orthorhombic MgZn₂SSe₂ (space group Cmc2₁) | DFT-r2SCAN | mean electron mass: 0.18 m_e
tetragonal NaCuInGaTe₄ (space group I4̄) | DFT-PBEsol (remark: without LO-TO splitting) | top optical phonon: 201 cm-1